First-principles data

HSE run on Nb2CN (space group P3m1, no. 156), (11-20) surface plane, 4.6 Å thick finished: workfunction = 3.8 eV
r²SCAN run on intermetallic PdAl3 (space group Pnma, no. 62), (100) surface plane, 13.4 Å thick finished: workfunction = 4.1 eV
GGA-PBEsol run on CoAgCu4 (space group P4mm), (110) surface, 7.3 Å film finished: workfunction = 4.6 eV
GGA-PBEsol run on Pb2CdO2I2, F_{O} in a sheet, substitution level 1/10 finished: workfunction = 3.0 eV
GGA-PBEsol run on ordered In0.5Ga0.5Se0.75Te0.25, V_{Ga} (q = 0) (next to 1 In, 1 Se and 2 Te) in a sheet, 32-atom supercell (remark: doubtful) finished: workfunction = 5.7 eV
r²SCAN+SOC run on TiMoC (space group I41md), (110) surface, 4.5 Å film finished: workfunction = 3.4 eV
DFT-LDA run on HfNb2Si2 (hafnium niobium silicide) (space group P4/mbm, no. 127), (100) surface plane, 13.6 Å thick finished: workfunction = 4.4 eV
r²SCAN run on intermetallic Sc3Zr2Co2, (001) slab, thickness t ≈ 15 Å (ordered-cell indices), Lu substitution at the outermost Sc sites finished: workfunction = 2.7 eV
r²SCAN run on intermetallic BaMg2AgZn (space group I4mm, no. 107), (100) surface plane, 4.6 Å thick finished: workfunction = 2.8 eV
GGA-PBEsol run on intermetallic V5Mo4Rh (space group P4/mmm, no. 123), (110) surface plane, 4.3 Å thick finished: workfunction = 4.7 eV
r²SCAN+SOC run on Hf2Te3 (hafnium telluride) (space group P2_1/m, no. 11), (100) surface plane, 13.9 Å thick finished: workfunction = 4.3 eV
vdW-DF run on La6In2N (lanthanum indium nitride), (111) slab, thickness t ≈ 12 Å (ordered-cell indices), Tl substitution at the outermost In sites finished: workfunction = 2.2 eV
HSE run on intermetallic Fe3Co2 (space group P4/mmm, no. 123), (110) surface plane, 5.9 Å thick finished: workfunction = 4.8 eV
HSE run on ZrTa8Nb2, (001) film, about 7 Å thick (on the ordered crystal's own axes), with Hf for the outermost Ta finished: workfunction = 3.6 eV
GGA-PBEsol run on MoNi2, (001) film, about 8 Å thick ({0001} on the underlying hexagonal axes), with Pd for the outermost Ni finished: workfunction = 5.3 eV
HSE run on MoRh2Co (space group I4/mmm), (100) surface, 5.6 Å film finished: workfunction = 4.5 eV
SG4 run on Ba2Sr2P2O (space group I4/mmm), (100) surface, 12.1 Å film finished: workfunction = 2.2 eV
HSE run on intermetallic IrCo2Al, (110) slab, ~7 Å thick, outermost Al replaced by Ag (remark: doubtful) finished: workfunction = 4.6 eV
r²SCAN run on Au3CuIn (space group P21/c), (001) surface, 8.3 Å film finished: workfunction = 4.5 eV
optB88-vdW run on RuIr (space group P-3m1), (10-10) surface, 9.4 Å film finished: workfunction = 5.5 eV
GGA-PBEsol run on ZrNb3CN3 (space group P3m1, no. 156), (11-20) surface plane, 7.6 Å thick finished: workfunction = 4.0 eV
HSE run on Y6BSe3S2 (space group C2/m), (010) surface, 5.9 Å film (remark: doubtful) finished: workfunction = 2.6 eV
r²SCAN run on CaRu2C2 (space group I4/mmm), (100) surface, 5.7 Å film (remark: doubtful) finished: workfunction = 4.4 eV
r²SCAN run on intermetallic Ti3Cu2Ga (space group P4/mmm, no. 123), (110) surface plane, 7.9 Å thick finished: workfunction = 4.0 eV